Calculated properties

YZrAs [I4/mmm], neutral Y interstitial, 30-atom cell / HISS / mean density of states in a window of roughly ±0.4 eV centred on E$_F$: 0.551 states/eV per atom
Hf$_2$Nb$_2$In [I4/mmm], magnesium-on-indium substitution (Mg$_{\mathrm{In}}$), 1 in 5 / r2SCAN meta-GGA / mean density of states in a window of roughly ±0.4 eV centred on E$_F$: 0.850 states/eV per atom
RbWCl6 [R-3m], Mn substituting for W, 1 in 4 / DFT (PBEsol) (remark: doubtful: the cells may be in different spin or electronic states, so their differences needn't come from the stated change) / mean density of states in a window of roughly ±0.4 eV centred on E$_F$: 0.473 states/eV per atom
Sn$_3$TiTe$_8$ [R$\bar{3}$m] / r2SCAN+D3(BJ) / mean density of states in a window of roughly ±0.4 eV centred on E$_F$: 0.562 states/eV per atom
CuAl$_7$ [Cm] / DFT-LDA / mean density of states in a window of roughly ±0.4 eV centred on E$_F$: 0.342 states/eV per atom
Sc$_3$In$_2$Al [P4/mmm], germanium-on-indium substitution (Ge$_{\mathrm{In}}$), 1 in 8 / mBEEF / mean density of states in a window of roughly ±0.4 eV centred on E$_F$: 0.773 states/eV per atom
ordered HfTa$_{0.5}$Nb$_{0.5}$C$_2$ [R$\bar{3}$m] / HSE06 hybrid DFT (remark: doubtful: the average over energy may be far from the value at the Fermi level itself, and can even change the other way) / mean density of states in a window of roughly ±0.4 eV centred on E$_F$: 0.236 states/eV per atom
Cs$_5$Hg$_{19}$ [I4/m], aluminum-on-mercury substitution (Al$_{\mathrm{Hg}}$) (4-fold site), 1 in 19 / DFT (PBEsol) / mean density of states in a window of roughly ±0.4 eV centred on E$_F$: 0.436 states/eV per atom
ordered Na$_{0.625}$Li$_{0.375}$ [Im$\bar{3}$m] / r2SCAN meta-GGA / mean density of states in a window of roughly ±0.4 eV centred on E$_F$: 0.470 states/eV per atom
Ni9AlGe2 [P4/mmm], neutral Al vacancy, 48-atom cell / r2SCAN+rVV10 / mean density of states in a window of roughly ±0.4 eV centred on E$_F$: 0.634 states/eV per atom / spin polarization around the Fermi energy: -39.03 % / total spin moment m$_s$ of the cell: 8.338 Bohr magnetons / maximum spin magnetic moment on a single atom: 0.489 Bohr magnetons
Cu2Sb-type MnAlGe [P4/nmm] / optPBE-vdW / mean density of states in a window of roughly ±0.4 eV centred on E$_F$: 0.543 states/eV per atom / spin polarization around the Fermi energy: -38.54 % / maximum spin magnetic moment on a single atom: 1.800 Bohr magnetons [lab value: ordered moment = 1.7 μB (Cu2Sb type, for Mn, M(I) site)]
FePt$_3$Ni$_8$ [P2/m] / AM05 / mean density of states in a window of roughly ±0.4 eV centred on E$_F$: 1.351 states/eV per atom / spin polarization around the Fermi energy: -48.89 % / maximum spin magnetic moment on a single atom: 2.921 Bohr magnetons